RbSc<sub>2</sub>B<sub>2</sub>O<sub>2</sub> (space group P-3m1)
functional: r²SCAN
shear modulus μ: 78 GPa
Young modulus: 195 GPa